Computed values

When Heusler Pd2ScAl (r2SCAN-relaxed structure) is calculated with r2SCAN with spin–orbit coupling (remark: the lattice has imaginary phonons at 295 K in one or more functionals), the ρ₀λ product (constant mean free path approximation) is 9.79 ×10⁻¹⁶ Ω m².